First-principles data

HSE06 predicts that Sr2SnBr8 (space group C2/m, #12) has a calculated direct band gap of 2.017 eV, a hole conductivity effective mass (directional harmonic mean) of 0.930 m_0 and a median photon energy hν for optical transitions of 8.267 eV.

rVV10 predicts that C6H8FNS2 (space group P41, #76) has a hole conductivity effective mass (directional harmonic mean) of 3.530 m_0, a Voigt–Reuss–Hill shear modulus of 7.25 GPa, a polycrystalline Young's modulus (Hill) of 18.78 GPa, a single-crystal elastic constant C11 of 22.77 GPa and a single-crystal elastic constant C12 of 13.97 GPa.